{"formula": "P solute in (001)-oriented Si (+2.2% strain) in contact with Sb at Δμ = −0.44 eV", "xc": "r2SCAN", "surface energy per unit area [J/m²]": 0.731, "threshold chemical potential for clearing [eV]": -1.13, "mean surface stress [N/m]": 0.0290, "distance to the nearest boundary in the phase diagram [eV]": 0.66}